DFT results

LiNbO3-type LiO₃Ta, palladium dopant on a tantalum site (Pd_Ta) by r2SCAN with HSE06 band edges (remark: less sure for a partly filled d or f shell; a charge may not be stable; an unsure finite-size correction; the host's gap is unsure) => transition level (−4/−5) above Ev 5.25 eV, transition level (−4/−5) below Ec 0.19 eV
substitutional P at the S site in a freestanding 2H-MoS₂ monolayer under a compressive biaxial strain of 2% by rev-vdW-DF2 (remark: such values missed their lab check) => acceptor level (0/−1) above Ev 0.49 eV, acceptor level (0/−1) below Ec 1.32 eV, defect level ε(0/-1) with respect to the vacuum level -5.57 eV
alpha-quartz O₂Si [P3₂21, No. 154], phosphorus–carbon complex (P_Si–C_O), spin magnetic moments of 0 and 1 μB in charge states +3 and +2, respectively by HSE06 (remark: one charge is never the lowest (negative U); the pair isn't bound at some charges; an unsure charge correction) => triple donor level (+3/+2) above Ev 1.40 eV, triple donor level (+3/+2) below Ec 6.42 eV
Dy2O3 [Ia-3], Pb on Dy's site, on the 8a site with 6 O neighbours at a mean 2.28 Å by r2SCAN with HSE06 band edges (remark: spin-orbit coupling matters here, and is left out; the host's gap may be too narrow; this method missed its lab check; 4f levels left out) => transition level (+1/−1) above Ev 2.56 eV, transition level (+1/−1) below Ec 2.90 eV
4H-SiC [P63mc], Al on Si's site next to interstitial F, in its lowest form at each charge by DD-r2SCAN (remark: the pair may not be bound; its two charges lie on unlike sites or axes; not checked against measurements) => transition level (0/−2) above Ev 1.73 eV, ∂(ε(0/-2) − E_VBM)/∂P 0 meV/GPa, pressure coefficient of the (0/-2) transition level relative to the conduction band, as depth below the CBM 3 meV/GPa
ordered Hf₀.₅Zr₀.₅O₂ [Pc, No. 7], vacancy–tantalum complex (V_O–Ta_Hf), atomically ordered alloy, global-minimum geometry for each charge state q by HSE06 (remark: not checked against measurements) => donor level (+1/0) above Ev 4.54 eV, ∂(ε(+1/0) − E_VBM)/∂P 9 meV/GPa, pressure coefficient of the (+1/0) transition level relative to the conduction band, as depth below the CBM 2 meV/GPa
I_ad on free-standing ML 2H-MoSe₂ by r2SCAN+rVV10 + SOC (remark: such values missed their lab check) => donor level (+1/0) above Ev -0.22 eV, donor level (+1/0) below Ec 1.68 eV, defect level ε(+1/0) with respect to the vacuum level -5.70 eV, acceptor level (0/−1) above Ev 0.91 eV, acceptor level (0/−1) below Ec 0.55 eV, defect level ε(0/-1) with respect to the vacuum level -4.57 eV
wurtzite AlN, zirconium–sulfur complex (Zr_Al–S_N), lowest-energy structure taken separately for each charge by DD-r2SCAN (remark: not checked against measurements) => acceptor level (0/−1) above Ev 6.21 eV, ∂(ε(0/-1) − E_VBM)/∂P 7 meV/GPa, pressure coefficient of the (0/-1) transition level relative to the conduction band, as depth below the CBM 37 meV/GPa
ferroelectric LiNbO₃, bromine dopant on an oxygen site (Br_O) by r2SCAN with HSE06 band edges (remark: an unsure finite-size correction; the host's gap is unsure; this method missed its lab check) => transition level (+7/+5) above Ev 1.09 eV, transition level (+7/+5) below Ec 3.94 eV, transition level (+5/+1) above Ev 1.65 eV, transition level (+5/+1) below Ec 3.39 eV
cubic O₃Sc₂, boron dopant on an oxygen site (B_O) by r2SCAN with HSE06 band edges (remark: the host's gap may be too narrow) => transition level (+2/0) above Ev 4.05 eV, transition level (+2/0) below Ec 1.64 eV
ordered GeSe₀.₂₅S₀.₇₅ [P1̄, No. 2], titanium in an interstitial position (Tiᵢ), ordered alloy by r2SCAN+rVV10 with HSE06 band edges (remark: a lower state may be missing; less sure for a partly filled d or f shell; a charge may not be stable) => transition level (+4/+3) above Ev 0.16 eV, transition level (+4/+3) below Ec 1.46 eV, double acceptor level (−1/−2) above Ev 1.38 eV, double acceptor level (−1/−2) below Ec 0.24 eV
Mg3CdTe4 [P-43m], C on Cd's site, an ordered alloy by DD-RSH-CAM (remark: spin-orbit coupling matters here, and is left out) => double acceptor level (−1/−2) above Ev 2.85 eV, double acceptor level (−1/−2) below Ec 0.51 eV
ordered In₀.₂₅Al₀.₇₅P [P4̄3m, No. 215], platinum in an interstitial position (Ptᵢ), ordered alloy by DD-RSH-CAM (remark: a lower state may be missing; spin-orbit coupling matters here, and is left out; less sure for a partly filled d or f shell; a charge may not be stable; this method missed its lab check) => double donor level (+2/+1) above Ev 0.14 eV, double donor level (+2/+1) below Ec 2.41 eV
single interstitial Tl atom in a-Al₂O₃, cell average, taking the minimum-energy configuration from each cell by PBEsol on r2SCAN geometries (remark: not checked against measurements; a learned potential made the glass) => transition level (+3/+1) above Ev 0.02 eV
cubic O₃Y₂ [Ia3̄, No. 206], antimony dopant on an yttrium site (Sb_Y), lowest-energy structure taken separately for each charge by r2SCAN (remark: not checked against measurements) => transition level (+2/0) above Ev 2.41 eV, ∂(ε(+2/0) − E_VBM)/∂P 34 meV/GPa, pressure coefficient of the (+2/0) transition level relative to the conduction band, as depth below the CBM -7 meV/GPa
As-for-Sn substitution in a freestanding 1T-phase SnSe₂ monolayer by r2SCAN+rVV10 (remark: such values missed their lab check) => donor level (+1/0) above Ev -0.04 eV, donor level (+1/0) below Ec 1.14 eV, defect level ε(+1/0) with respect to the vacuum level -6.37 eV, acceptor level (0/−1) above Ev 0.66 eV, acceptor level (0/−1) below Ec 0.45 eV, defect level ε(0/-1) with respect to the vacuum level -5.68 eV